Calculated properties

Task: estimate the r2SCAN result for Y5Ir4Ag in #123.
Answer: mean Bader charge (Y) 1.68 e, mean Bader charge (Ir) -1.80 e and mean Bader charge (Ag) -1.17 e

Task: estimate the r2SCAN result for Ba2SrB6O12 in #167.
Answer: mean electron effective mass 0.57 electron masses